rhombohedral RbTbSe2(11-20) with a trigonal Er2O2Se(0001) overlayer, coincidence cell 4 by r²SCAN+rVV10 => W_sep 0.566 J/m2, shortest film–substrate distance 2.36 Å, interface dipole (ID) 0.131 eV